First-principles data

| Formula | Symmetry | Theory | Shear modulus [GPa] | Young's modulus [GPa] |
|---|---|---|---|---|
| monoclinic Hf2GaSi | P21/m, #11 | r2SCAN | 90.1 | 224 |